First-principles data

We ran r2SCAN with HSE06 band edges on Al on Hf's site in Ba2Hf3O8 (C2/m) (site 4h at 0 0.26 0.5) and found that its unpaired electron count at charge +2 is 1, its unpaired electron count at charge +1 is 0.00, its unpaired electron count at charge 0 is 1 and its unpaired electron count at charge -1 is 0.00. We ran r2SCAN meta-GGA on the (110) surface of α′-Ag3In (Pm-3m) (ending in half a plane of AgIn over 2 Ag) and found that its tensile surface stress τ averaged over in-plane directions is 1.0 N/m. When a random alloy of CuAl0.875Ga0.125S2 (I-42d) is calculated with HSE06 hybrid DFT, the calculated Eg is 2.96 eV. When Zr_Y in yttrium gallium sulfide (Y3GaS6) (Cmc2_1, No. 36) (on the 4a site, fractional coordinates 0, 0.1, 0) is calculated with r2SCAN with HSE06 band edges, the E(+/0) - E_VBM is 2.44 eV, the E_CBM - E(+/0) is 0.66 eV, the E(0/-) - E_VBM is 2.63 eV and the E_CBM - E(0/-) is 0.47 eV.